crystal, space group, system, method, result
CaSeO4, Cmce, "N substituting for O (site 1 of 3), 1 in 16", r²SCAN, calculated occupied-unoccupied gap 1.548 eV
MgSc4Ag, -, "(101) film, about 13 Å thick, with Y for the outermost Sc", HSE, mean density of states in a window of roughly ±0.2 eV centred on EF 1.052 states/eV per atom
rock-salt ScN, Fm-3m, "Se substituting for Sc, 1 in 27", r²SCAN, ΔE_sub 8.37 eV
Nb5Mo, Cmmm, "(010) surface, 6.8 Å film", LDA (VWN), mean density of states in a window of roughly ±0.2 eV centred on EF 1.171 states/eV per atom